crystal  symmetry  system  theory  remark  substitution energy E_sub [eV]
trigonal C4Nb2SiTi  #156  vanadium replacing Nb (site 2 of 2), 1/8 substitution  HSE06  doubtful: it includes the strain energy of another functional's geometry  -0.1
monoclinic Al6Co5  #12  Cd(Al) defect (12-fold site), 1/18 substitution  HSE06  -  2.3